Relaxed structures from a DFT study of HBr adsorbed on Al-terminated Al3Ti(110) precovered with 8.6 Br per nm²

They can include metastable forms and reference structures, such as a clean host or a free molecule. Learned potentials proposed many of the starting structures, and made any amorphous part.

A slab (Al66Br13HTi18), relaxed in rev-vdW-DF2 with the first 48 atoms held:
98
Lattice="10.842 0 0 -2.7105 12.9145 0 0 0 27.5" pbc="T T F"
Al 1.355 2.152 6
Al 4.066 2.152 6
Al 6.776 2.152 6
Al 9.487 2.152 6
Al -1.355 6.457 6
Al 1.355 6.457 6
Al 4.066 6.457 6
Al 6.776 6.457 6
Al -1.355 10.762 6
Al 1.355 10.762 6
Al 4.066 10.762 6
Al 6.776 10.762 6
Al 0 0 7.355
Ti 2.711 0 7.355
Al 5.421 0 7.355
Ti 8.132 0 7.355
Ti 0 4.305 7.355
Al 2.71 4.305 7.355
Ti 5.421 4.305 7.355
Al 8.132 4.305 7.355
Al 0 8.61 7.355
Ti 2.711 8.61 7.355
Al 5.421 8.61 7.355
Ti 8.131 8.61 7.355
Al 1.355 2.152 8.71
Al 4.066 2.152 8.71
Al 6.776 2.152 8.71
Al 9.487 2.152 8.71
Al -1.355 6.457 8.71
Al 1.355 6.457 8.71
Al 4.066 6.457 8.71
Al 6.776 6.457 8.71
Al -1.355 10.762 8.71
Al 1.355 10.762 8.71
Al 4.066 10.762 8.71
Al 6.776 10.762 8.71
Ti 0 0 10.066
Al 2.711 0 10.066
Ti 5.421 0 10.066
Al 8.132 0 10.066
Al 0 4.305 10.066
Ti 2.71 4.305 10.066
Al 5.421 4.305 10.066
Ti 8.132 4.305 10.066
Ti 0 8.61 10.066
Al 2.711 8.61 10.066
Ti 5.421 8.61 10.066
Al 8.131 8.61 10.066
Al 4.056 2.148 11.403
Al 6.779 2.154 11.403
Al 4.056 6.421 11.374
Al -1.352 6.486 11.352
Al 1.365 6.455 11.363
Al 6.782 6.462 11.431
Al 6.785 10.749 11.422
Al -1.391 10.76 11.356
Al 1.359 2.166 11.51
Al 9.478 2.168 11.515
Al 1.324 10.744 11.496
Al 4.088 10.727 11.516
Ti 5.407 4.282 12.713
Ti 0.005 4.378 12.682
Ti 2.705 8.552 12.746
Ti 2.72 0.016 12.825
Ti 8.124 0.005 12.799
Al 2.719 4.356 12.838
Al 0.007 8.418 12.78
Ti 8.149 8.601 12.792
Al 8.13 12.877 12.847
Al 8.105 4.319 12.866
Al 5.436 8.487 12.882
Al 2.696 12.878 12.871
Al -0.979 10.74 13.87
Al 9.442 6.383 14.045
Al 4.015 2.239 14.103
Al 6.744 2.225 14.094
Al 4.115 6.398 14.077
Al 6.505 10.709 14.076
Al 6.762 6.32 14.243
Al 1.354 6.405 14.19
Al 9.196 1.143 14.897
Br 0.037 3.178 14.942
Al 1.592 1.081 14.958
Br 2.504 9.777 14.959
Al 4.306 12.01 14.976
Al 1.052 12.039 15.168
Br 8.416 9.571 15.413
Br 3.081 6.214 16.248
Br -0.358 6.755 16.211
Br 7.797 2.729 16.328
Br 3.06 2.465 16.461
Br 5.449 10.443 16.487
Br 6.782 6.539 16.605
Br 5.628 0.036 16.705
Br 10.726 0.309 16.688
Br 0.059 11.207 17.157
H 5.782 4.871 18.103
Br 5.328 3.971 19.146

A slab (Al66Br13HTi18), relaxed in rev-vdW-DF2 with the first 48 atoms held:
98
Lattice="10.842 0 0 -2.7105 12.9145 0 0 0 27.5" pbc="T T F"
Al 1.355 2.152 6
Al 4.066 2.152 6
Al 6.776 2.152 6
Al 9.487 2.152 6
Al -1.355 6.457 6
Al 1.355 6.457 6
Al 4.066 6.457 6
Al 6.776 6.457 6
Al -1.355 10.762 6
Al 1.355 10.762 6
Al 4.066 10.762 6
Al 6.776 10.762 6
Al 0 0 7.355
Ti 2.711 0 7.355
Al 5.421 0 7.355
Ti 8.132 0 7.355
Ti 0 4.305 7.355
Al 2.71 4.305 7.355
Ti 5.421 4.305 7.355
Al 8.132 4.305 7.355
Al 0 8.61 7.355
Ti 2.711 8.61 7.355
Al 5.421 8.61 7.355
Ti 8.131 8.61 7.355
Al 1.355 2.152 8.71
Al 4.066 2.152 8.71
Al 6.776 2.152 8.71
Al 9.487 2.152 8.71
Al -1.355 6.457 8.71
Al 1.355 6.457 8.71
Al 4.066 6.457 8.71
Al 6.776 6.457 8.71
Al -1.355 10.762 8.71
Al 1.355 10.762 8.71
Al 4.066 10.762 8.71
Al 6.776 10.762 8.71
Ti 0 0 10.066
Al 2.711 0 10.066
Ti 5.421 0 10.066
Al 8.132 0 10.066
Al 0 4.305 10.066
Ti 2.71 4.305 10.066
Al 5.421 4.305 10.066
Ti 8.132 4.305 10.066
Ti 0 8.61 10.066
Al 2.711 8.61 10.066
Ti 5.421 8.61 10.066
Al 8.131 8.61 10.066
Al 4.057 2.148 11.403
Al 6.779 2.153 11.403
Al 4.056 6.42 11.374
Al -1.352 6.486 11.352
Al 1.366 6.454 11.363
Al 6.782 6.462 11.43
Al 6.786 10.749 11.422
Al -1.39 10.76 11.356
Al 1.359 2.165 11.51
Al 9.478 2.168 11.515
Al 1.325 10.744 11.496
Al 4.089 10.727 11.515
Ti 5.408 4.282 12.713
Ti 0.006 4.377 12.682
Ti 2.707 8.553 12.747
Ti 2.721 0.015 12.824
Ti 8.125 0.004 12.799
Al 2.72 4.354 12.839
Al 0.008 8.416 12.78
Ti 8.15 8.6 12.792
Al 8.131 12.877 12.847
Al 8.106 4.318 12.866
Al 5.437 8.486 12.882
Al 2.698 12.877 12.871
Al -0.976 10.738 13.87
Al 9.443 6.382 14.045
Al 4.016 2.237 14.104
Al 6.745 2.223 14.094
Al 4.117 6.396 14.077
Al 6.505 10.707 14.076
Al 6.764 6.32 14.242
Al 1.355 6.402 14.189
Al 9.199 1.145 14.895
Br 0.04 3.178 14.942
Al 1.594 1.08 14.958
Br 2.505 9.776 14.961
Al 4.308 12.014 14.978
Al 1.055 12.04 15.167
Br 8.417 9.572 15.413
Br 3.08 6.213 16.247
Br -0.357 6.755 16.211
Br 7.8 2.729 16.328
Br 3.062 2.464 16.461
Br 5.449 10.444 16.486
Br 6.784 6.532 16.605
Br 5.63 0.038 16.707
Br 10.726 0.31 16.688
Br 0.06 11.209 17.156
H 5.782 4.869 18.101
Br 5.328 3.978 19.153

A slab (Al66Br13HTi18), relaxed in rev-vdW-DF2 with the first 48 atoms held:
98
Lattice="10.842 0 0 -2.7105 12.9145 0 0 0 27.5" pbc="T T F"
Al 1.355 2.152 6
Al 4.066 2.152 6
Al 6.776 2.152 6
Al 9.487 2.152 6
Al -1.355 6.457 6
Al 1.355 6.457 6
Al 4.066 6.457 6
Al 6.776 6.457 6
Al -1.355 10.762 6
Al 1.355 10.762 6
Al 4.066 10.762 6
Al 6.776 10.762 6
Al 0 0 7.355
Ti 2.711 0 7.355
Al 5.421 0 7.355
Ti 8.132 0 7.355
Ti 0 4.305 7.355
Al 2.71 4.305 7.355
Ti 5.421 4.305 7.355
Al 8.132 4.305 7.355
Al 0 8.61 7.355
Ti 2.711 8.61 7.355
Al 5.421 8.61 7.355
Ti 8.131 8.61 7.355
Al 1.355 2.152 8.71
Al 4.066 2.152 8.71
Al 6.776 2.152 8.71
Al 9.487 2.152 8.71
Al -1.355 6.457 8.71
Al 1.355 6.457 8.71
Al 4.066 6.457 8.71
Al 6.776 6.457 8.71
Al -1.355 10.762 8.71
Al 1.355 10.762 8.71
Al 4.066 10.762 8.71
Al 6.776 10.762 8.71
Ti 0 0 10.066
Al 2.711 0 10.066
Ti 5.421 0 10.066
Al 8.132 0 10.066
Al 0 4.305 10.066
Ti 2.71 4.305 10.066
Al 5.421 4.305 10.066
Ti 8.132 4.305 10.066
Ti 0 8.61 10.066
Al 2.711 8.61 10.066
Ti 5.421 8.61 10.066
Al 8.131 8.61 10.066
Al 1.306 2.119 11.378
Al 4.056 2.145 11.371
Al 9.45 2.122 11.411
Al 6.793 6.447 11.391
Al -1.353 6.465 11.378
Al 1.342 6.457 11.402
Al -1.336 10.792 11.414
Al 4.068 10.766 11.374
Al 6.805 10.777 11.38
Al 6.767 2.15 11.511
Al 4.064 6.469 11.537
Al 1.357 10.768 11.492
Al 2.674 4.125 12.818
Ti 5.403 4.248 12.806
Ti -0.007 4.288 12.817
Ti 8.144 8.645 12.784
Ti 2.695 8.664 12.768
Al 5.443 8.658 12.839
Ti -0.013 12.908 12.753
Al 2.707 12.873 12.784
Ti 5.415 12.903 12.761
Al 8.117 12.902 12.843
Al 8.108 4.304 12.922
Al -0.006 8.648 12.897
Al 4.175 1.982 14.047
Al -1.333 6.463 13.963
Al 6.534 6.487 13.97
Al 1.622 6.566 13.97
Al 1.471 2.066 14.102
Al 9.654 2.22 14.091
Al -1.559 10.678 14.119
Al 3.965 10.806 14.065
Al 6.64 10.792 14.094
Al 4.065 7.603 14.819
Al 6.428 3.262 15.121
Al 1.734 9.521 15.101
Br 3.799 5.042 15.187
Br 0.218 11.825 15.247
Br 7.894 1.052 15.285
Br 0.228 5.367 15.627
Br 8.08 7.54 15.641
Br 0.506 1.868 16.315
Br 7.636 11.061 16.296
Br 3.395 11.169 16.414
Br 4.622 1.865 16.469
Br 7.438 4.223 16.978
Br 4.753 7.922 17.031
Br 0.665 8.699 16.99
H 3.298 6.24 18.241
Br 2.501 5.143 18.749

A slab (Al66Br12Ti18), relaxed in rev-vdW-DF2 with the first 48 atoms held:
96
Lattice="10.842 0 0 -2.7105 12.9145 0 0 0 27.5" pbc="T T F"
Al 1.355 2.152 6
Al 4.066 2.152 6
Al 6.776 2.152 6
Al 9.487 2.152 6
Al -1.355 6.457 6
Al 1.355 6.457 6
Al 4.066 6.457 6
Al 6.776 6.457 6
Al -1.355 10.762 6
Al 1.355 10.762 6
Al 4.066 10.762 6
Al 6.776 10.762 6
Al 0 0 7.355
Ti 2.711 0 7.355
Al 5.421 0 7.355
Ti 8.132 0 7.355
Ti 0 4.305 7.355
Al 2.71 4.305 7.355
Ti 5.421 4.305 7.355
Al 8.132 4.305 7.355
Al 0 8.61 7.355
Ti 2.711 8.61 7.355
Al 5.421 8.61 7.355
Ti 8.131 8.61 7.355
Al 1.355 2.152 8.71
Al 4.066 2.152 8.71
Al 6.776 2.152 8.71
Al 9.487 2.152 8.71
Al -1.355 6.457 8.71
Al 1.355 6.457 8.71
Al 4.066 6.457 8.71
Al 6.776 6.457 8.71
Al -1.355 10.762 8.71
Al 1.355 10.762 8.71
Al 4.066 10.762 8.71
Al 6.776 10.762 8.71
Ti 0 0 10.066
Al 2.711 0 10.066
Ti 5.421 0 10.066
Al 8.132 0 10.066
Al 0 4.305 10.066
Ti 2.71 4.305 10.066
Al 5.421 4.305 10.066
Ti 8.132 4.305 10.066
Ti 0 8.61 10.066
Al 2.711 8.61 10.066
Ti 5.421 8.61 10.066
Al 8.131 8.61 10.066
Al 4.057 2.148 11.402
Al 6.779 2.153 11.402
Al 4.056 6.421 11.373
Al -1.351 6.486 11.352
Al 1.366 6.454 11.363
Al 6.783 6.462 11.433
Al -1.39 10.761 11.356
Al 6.787 10.75 11.422
Al 1.359 2.166 11.511
Al 9.479 2.169 11.515
Al 1.326 10.745 11.496
Al 4.088 10.729 11.515
Ti 5.407 4.282 12.71
Ti 0.006 4.378 12.683
Ti 2.707 8.553 12.744
Ti 2.72 0.017 12.829
Ti 8.125 0.005 12.801
Al 2.719 4.354 12.839
Al 0.01 8.417 12.782
Ti 8.151 8.601 12.79
Al 8.131 12.879 12.849
Al 8.106 4.316 12.866
Al 5.437 8.488 12.88
Al 2.697 12.881 12.872
Al -0.985 10.738 13.871
Al 9.444 6.38 14.046
Al 4.018 2.24 14.102
Al 6.745 2.224 14.093
Al 4.118 6.399 14.073
Al 6.51 10.705 14.075
Al 6.766 6.323 14.248
Al 1.353 6.403 14.189
Al 9.193 1.141 14.902
Br 0.039 3.176 14.948
Al 1.593 1.087 14.959
Br 2.508 9.783 14.959
Al 4.306 12.001 14.975
Al 1.045 12.037 15.17
Br 8.414 9.557 15.414
Br 3.057 6.222 16.236
Br -0.38 6.75 16.218
Br 7.789 2.731 16.337
Br 3.079 2.479 16.472
Br 5.454 10.441 16.489
Br 6.746 6.471 16.59
Br 5.627 0.024 16.708
Br 10.728 0.311 16.694
Br 0.054 11.199 17.16
